Simulation summary

At the DFT-r2SCAN level, RbKZnS [F-43m, cubic] shows a lowest zone-center optical phonon frequency (negative if imaginary) of 63.00 cm-1.